{"compound": "PdTe2", "space_group": "P-3m1", "system": "Sb substituting for Pd, 1 in 9", "method": "HSE", "remark": "doubtful", "electronic density of states near the Fermi level (within about 0.4 eV) [states/eV per atom]": 0.379}
{"compound": "HfZr5MnZn5", "space_group": "Imm2, orthorhombic", "method": "r²SCAN+rVV10", "electronic density of states near the Fermi level (within about 0.4 eV) [states/eV per atom]": 0.508}
{"compound": "MgRh2Ga4", "space_group": "P42/mnm, tetragonal", "system": "neutral vacant Ga site, supercell of 28 atoms", "method": "r²SCAN", "electronic density of states near the Fermi level (within about 0.4 eV) [states/eV per atom]": 0.363}
{"compound": "Sr2AuAg3Al4", "space_group": "C222, orthorhombic", "system": "Al-site In (site 2 of 3), 1 of 12 replaced", "method": "HSE", "electronic density of states near the Fermi level (within about 0.4 eV) [states/eV per atom]": 0.399}
{"compound": "Sc3Cu2Zn3", "space_group": "P-62m, hexagonal", "system": "Zn-site Ga, 1 of 9 replaced", "method": "r²SCAN", "electronic density of states near the Fermi level (within about 0.4 eV) [states/eV per atom]": 0.723}
{"compound": "Sc3Pt2Al", "space_group": "C2/m, monoclinic", "system": "Al-site Cd, 1 of 6 replaced", "method": "HSE", "electronic density of states near the Fermi level (within about 0.4 eV) [states/eV per atom]": 0.482}
{"compound": "C40 TaSi2", "space_group": "P6422", "system": "Au substituting for Ta, 5.56% Au", "method": "r²SCAN", "electronic density of states near the Fermi level (within about 0.4 eV) [states/eV per atom]": 0.287}
{"compound": "SrCa3Cu4", "space_group": "P3m1, trigonal", "system": "Cu-site Pd (site 2 of 4), 1 of 16 replaced", "method": "r²SCAN", "electronic density of states near the Fermi level (within about 0.4 eV) [states/eV per atom]": 0.576}
{"compound": "LaAg2Al3", "space_group": "P6/mmm, hexagonal", "method": "GGA-PBEsol", "electronic density of states near the Fermi level (within about 0.4 eV) [states/eV per atom]": 0.306}
{"compound": "Pd4Al", "space_group": "P213, cubic", "method": "MS-B86bl", "electronic density of states near the Fermi level (within about 0.4 eV) [states/eV per atom]": 0.706}
{"compound": "Zr2Cu2Si2AsP", "space_group": "P4mm, tetragonal", "system": "neutral Cu self-interstitial, supercell of 32 atoms", "method": "r²SCAN+SOC", "electronic density of states near the Fermi level (within about 0.4 eV) [states/eV per atom]": 0.219}
{"compound": "Pt2B", "space_group": "P63/mmc, hexagonal", "system": "B-site Te, 1 of 8 replaced", "method": "r²SCAN+SOC", "electronic density of states near the Fermi level (within about 0.4 eV) [states/eV per atom]": 0.434}
{"compound": "Mg5Rh6P", "space_group": "C2/m", "method": "GGA-PBEsol", "electronic density of states near the Fermi level (within about 0.4 eV) [states/eV per atom]": 0.386}
{"compound": "TiMoNi2Al4", "space_group": "Pmm2, orthorhombic", "system": "neutral vacant Mo site, supercell of 32 atoms", "method": "HSE", "electronic density of states near the Fermi level (within about 0.4 eV) [states/eV per atom]": 0.345, "spin polarization ratio near the Fermi energy [%]": 13.35, "net spin magnetization integrated over the cell [μB]": 4.992, "maximum site-projected spin moment [μB]": 0.455}
{"compound": "Sc3SiC", "space_group": "Pm-3m", "system": "In substituting for Si, 1 in 7", "method": "HSE", "electronic density of states near the Fermi level (within about 0.4 eV) [states/eV per atom]": 0.354}
{"compound": "KBaTa2O6", "space_group": "Fm-3m", "method": "SG4", "electronic density of states near the Fermi level (within about 0.4 eV) [states/eV per atom]": 0.171}
{"compound": "CaAu2Al", "space_group": "P63/mmc, hexagonal", "system": "Ca-site Hf, 1 of 8 replaced", "method": "r²SCAN", "electronic density of states near the Fermi level (within about 0.4 eV) [states/eV per atom]": 0.364}
{"compound": "TiCoGe", "space_group": "P31m, trigonal", "system": "Ti-site Ag, 1 of 9 replaced", "method": "GGA-PBEsol", "electronic density of states near the Fermi level (within about 0.4 eV) [states/eV per atom]": 0.795, "net spin magnetization integrated over the cell [μB]": 0.000, "maximum site-projected spin moment [μB]": 0.000}
{"compound": "Mg3Pd12Ga", "space_group": "P4/mmm", "system": "Co substituting for Pd (site 4 of 5), 1 in 24", "method": "GGA-PBEsol", "electronic density of states near the Fermi level (within about 0.4 eV) [states/eV per atom]": 0.844, "spin polarization ratio near the Fermi energy [%]": -11.77, "net spin magnetization integrated over the cell [μB]": 3.014, "maximum site-projected spin moment [μB]": 1.988}
{"compound": "WC-type molybdenum monocarbide", "system": "Mo-site Sr, 1 of 18 replaced", "method": "HSE", "electronic density of states near the Fermi level (within about 0.4 eV) [states/eV per atom]": 0.289}
{"compound": "η-manganese(II) nitride", "system": "Mn-site As (5-fold site), 1 of 24 replaced", "method": "r²SCAN+rVV10", "electronic density of states near the Fermi level (within about 0.4 eV) [states/eV per atom]": 0.329, "spin polarization ratio near the Fermi energy [%]": 10.79, "net spin magnetization integrated over the cell [μB]": 3.788, "maximum site-projected spin moment [μB]": 3.602}
{"compound": "Ag6ZnGa", "space_group": "P4/mmm, tetragonal", "system": "neutral vacant Zn site, supercell of 32 atoms", "method": "r²SCAN+D4", "electronic density of states near the Fermi level (within about 0.4 eV) [states/eV per atom]": 0.283}
{"compound": "CaPdCd", "space_group": "Pnma, orthorhombic", "method": "r²SCAN+D3(BJ)-ATM", "electronic density of states near the Fermi level (within about 0.4 eV) [states/eV per atom]": 0.400}
{"compound": "Fe2AlGe", "space_group": "P4/mmm, tetragonal", "method": "r²SCAN", "electronic density of states near the Fermi level (within about 0.4 eV) [states/eV per atom]": 0.759, "spin polarization ratio near the Fermi energy [%]": -27.72, "maximum site-projected spin moment [μB]": 0.162}
{"compound": "Mn2Fe3Pd3Ni2", "space_group": "P4mm, tetragonal", "system": "Ni-site Pt (next to 4 Fe, 4 Mn and 4 Ni), dopant: Pt, 12.5%", "method": "r²SCAN", "remark": "not the ground state", "electronic density of states near the Fermi level (within about 0.4 eV) [states/eV per atom]": 0.610, "spin polarization ratio near the Fermi energy [%]": -57.29, "net spin magnetization integrated over the cell [μB]": 77.84, "maximum site-projected spin moment [μB]": 3.979}
{"compound": "PdAu2In", "space_group": "I-4m2, tetragonal", "system": "neutral Pd-on-In antisite, supercell of 32 atoms", "method": "HSE", "electronic density of states near the Fermi level (within about 0.4 eV) [states/eV per atom]": 0.282}
{"compound": "TaRhNiZn", "space_group": "I-4m2", "system": "Ti substituting for Ta, 1 in 8", "method": "r²SCAN", "remark": "doubtful: the average over energy may be far from the value at the Fermi level itself, and can even change the other way", "electronic density of states near the Fermi level (within about 0.4 eV) [states/eV per atom]": 0.377}
{"compound": "Mo3Al2C", "space_group": "P4132", "system": "Zr substituting for Mo, 1 in 12", "method": "HSE", "electronic density of states near the Fermi level (within about 0.4 eV) [states/eV per atom]": 0.421}
{"compound": "Ba3Mg4Zn4", "space_group": "I-42m, tetragonal", "system": "neutral Mg-on-Zn antisite, supercell of 33 atoms", "method": "HSE", "electronic density of states near the Fermi level (within about 0.4 eV) [states/eV per atom]": 0.682}
{"compound": "Zr3Co2Au", "space_group": "P4/mmm", "system": "neutral Zr vacancy (13-fold site), 24-atom cell", "method": "GGA-PBEsol", "electronic density of states near the Fermi level (within about 0.4 eV) [states/eV per atom]": 0.983, "spin polarization ratio near the Fermi energy [%]": 1.73, "net spin magnetization integrated over the cell [μB]": 3.391, "maximum site-projected spin moment [μB]": 0.811}
{"compound": "TiPdGe", "space_group": "P-62m, hexagonal", "method": "MS2", "remark": "doubtful: the average over energy may be far from the value at the Fermi level itself, and can even change the other way", "electronic density of states near the Fermi level (within about 0.4 eV) [states/eV per atom]": 0.595}
{"compound": "PdNiGe", "space_group": "P4/nmm, tetragonal", "system": "Ni-site Mg, 1 of 8 replaced", "method": "BEEF-vdW", "electronic density of states near the Fermi level (within about 0.4 eV) [states/eV per atom]": 0.383}